Computed values

According to r2SCAN, the magnesium zirconium sulfide Mg2ZrS4 (C2/m) has an ε_s of 24.
According to r2SCAN, MgZr4Cu intermetallic (P4/mmm) has a mean atomic volume of 21 Å^3/atom.
According to PBEsol, Zn3Sn2SiP6 (C2) (in the unit cell of Zn3SiGe2P6) has a lowest zone-center optical phonon frequency (negative if imaginary) of 67.37 cm^-1.
At the r2SCAN-L level, Ag2Cu intermetallic (P6_3/mmc) shows a mean atomic volume of 16 Å^3/atom.